Calculated properties

Compound, Space group, Case, Functional, Result
(112̄0)-oriented rhombohedral ordered PbS₀.₆Se₀.₄ surface, R3̄m, 4.2 Å slab, MACE-MPA-0 (machine-learned potential), surface energy σ 0.16 J m-2
rhombohedral ordered Cd₀.₅Zn₀.₅O, R3m, -, hybrid DFT (HSE06), computed band gap E_g 1.39 eV
rhombohedral ordered ZnGa₀.₅Al₁.₅O₄, R3̄m, -, DFT (PBE), lattice constant a 5.810 Å; length of lattice vector c 14.41 Å; volumetric mass density 4.843 g cm⁻³; mean nearest-neighbor separation 1.948 Å; mean separation ⟨d⟩ between aluminum and its 6 closest neighbors 1.939 Å
Mo₂S₆W, -, "neutral molybdenum-on-tungsten antisite (Mo_{W}) in a sheet, periodic cell with 36 atoms", HSE06@PBE, electron affinity χ 3.71 eV